{"formula": "rhombohedral Hf2Ta3Re", "sg": "R-3m", "xc": "r2SCAN+rVV10", "net magnetic moment μ [Bohr magnetons per atom]": 0.00}
{"formula": "cubic LiCa2Ga", "sg": "Fm-3m", "xc": "GGA-PBEsol", "calculated E_gap [eV]": 0.00}